First-principles data

MS-PBEl predicts that Ca2RuTaO6 [C2/m, no. 12] (remark: doubtful: it includes the strain energy of another functional's geometry) has a ΔEf of -2.4 eV per atom.
DFT (LDA) gives dipalladium silicide [P-62m, no. 189] (remark: doubtful: it includes the strain energy of another functional's geometry) a ΔEf of -0.7 eV per atom. Experimentally, Pd2Si (P-62m) has a formation enthalpy of -240 kJ/mol (298 K).
DFT (r2SCAN) gives Sr2GeO2Te2 [C2/m, no. 12] a ΔEf of -1.8 eV per atom.
WC gives Ti2TaMoC3 [P-1] (P-1 order with 80% unlike pairs) (remark: doubtful: it includes the strain energy of another functional's geometry) a ΔEf of -0.7 eV per atom.
hybrid DFT (HSE06) predicts that Ba2Al2P2O [I4/mmm, no. 139] (remark: doubtful: it includes the strain energy of another functional's geometry) has a ΔEf of -1.2 eV per atom.
OFR2 predicts that Cr2Au3Cu [P4/mmm, no. 123] (remark: not the ground state; doubtful: it includes the strain energy of another functional's geometry) has a ΔEf of 0.1 eV per atom.
PET-OMat-S (machine-learned potential) gives PbHgSe2 [P4/mmm, no. 123] a ΔEf of -0.3 eV per atom.
MACE-MPA-0 (machine-learned potential) gives AlPbSb [P-3m1, no. 164] (remark: doubtful: it relaxed to a cell whose proportions differ from the given one's by over 8%) a ΔEf of 0.1 eV per atom.
SCAN predicts that LaPd6Bi [P4/mmm] (remark: doubtful: it includes the strain energy of another functional's geometry) has a ΔEf of -0.5 eV per atom.
DFT (r2SCAN) gives Fe2Ni9Si [P4/mmm] a ΔEf of -0.2 eV per atom.
hybrid DFT (HSE06) predicts that IrSnTe4 [C2, no. 5] (remark: doubtful: it includes the strain energy of another functional's geometry) has a ΔEf of -0.3 eV per atom.
DFT (r2SCAN) gives CaIn2Bi [P4/mmm, no. 123] a ΔEf of -0.4 eV per atom.